1. polar orthorhombic (Pca21) Hf0.5Zr0.5O2 with Sc on 6.25% of the cation sites and compensating vacancies on 1.56% of the O sites, (111) film at -1% biaxial strain, one quasi-random Hf15Zr15Sc2O63 cell, lowest unconstrained path found for polarization reversal in 32 formula units: PBEsol (remark: not checked against measurements) switching barrier 24.0 meV per formula unit